Computed values

ωB97M-V with measured sublimation enthalpies gives the reaction RuO4(g) + 2 N2H4(g) → Ru(s) + 2 N2(g) + 4 H2O(g) (remark: this method missed its lab check) a reaction enthalpy ΔH at T = 298 K of -11.26 eV. CCSD(T) with measured sublimation enthalpies gives the reaction MoH2Cp2(g) + 10 HCOOH(g) → Mo(s) + 20 CO(g) + 16 H2(g) a reaction enthalpy ΔH at T = 298 K of 12.96 eV. ωB97M(2) with measured sublimation enthalpies predicts that the reaction 1/2 [RhCl(CO)2]2(g) + 1/4 Si2H6(g) → Rh(s) + 1/2 SiCl2(g) + 2 CO(g) + 3/4 H2(g) (remark: the same calculation in ωB97M-V missed its lab check) has a reaction enthalpy ΔH at T = 298 K of 1.02 eV.